First-principles data

- TaNbCN (P3m1), B substituting for C, 1 in 9: SCAN (remark: doubtful: it includes the strain energy of another functional's geometry) ΔE_sub 0.7 eV
- tetragonal ZrTiCoSi2 (I-4m2), manganese replacing zirconium (Mn_Zr), 1/5 substitution: MACE-MPA-0 (machine-learned potential) ΔE_sub 2.8 eV
- monoclinic ordered Hf0.75Zr0.25S1.25Se0.75 (Cm), scandium replacing hafnium (Sc_Hf) (next to 4 S and 2 Se), 1/6 substitution: DFT-LDA (remark: doubtful: it includes the strain energy of another functional's geometry) ΔE_sub 0.1 eV
- TiSn3S8 (R-3m), Sb substituting for Sn, 1 in 12: GGA-PBE ΔE_sub 0.5 eV
- GeSi3O8 (Cmmm), N substituting for O (site 3 of 3), 1 in 32: GGA-PBEsol ΔE_sub 4.6 eV
- trigonal MgHg2STe2 (P3m1), antimony replacing magnesium (Sb_Mg), 1/4 substitution: DFT-LDA (remark: doubtful: it includes the strain energy of another functional's geometry) ΔE_sub 3.0 eV
- cubic YIn3N4 (Pm-3m), carbon replacing nitrogen (C_N) (next to 4 In and 2 Y), 1/16 substitution: MACE-MPA-0 (machine-learned potential) ΔE_sub 2.6 eV
- A15 Nb3Pt (Pm-3n), Au substituting for Pt, 1 in 8: GGA-PBEsol ΔE_sub 1.2 eV
- rhombohedral IrCo3Si4 (R3), platinum replacing iridium (Pt_Ir), 1/4 substitution: MACE-MPA-0 (machine-learned potential) ΔE_sub 0.7 eV
- orthorhombic Mg5ZnO6 (Cmmm), bismuth replacing magnesium (Bi_Mg) (site 2 of 3), 1/10 substitution: DFT-LDA (remark: doubtful: it includes the strain energy of another functional's geometry) ΔE_sub 8.2 eV
- trigonal ordered SnS1.75Se0.25 (P3m1), arsenic replacing sulfur (As_S) (site 7 of 7), 1/21 substitution: PET-OMAD-S+D3(BJ) (machine-learned potential) ΔE_sub 1.7 eV
- orthorhombic Ta5NbN6 (Pmm2), carbon replacing nitrogen (C_N) (site 3 of 4), 1/12 substitution: r²SCAN ΔE_sub 1.8 eV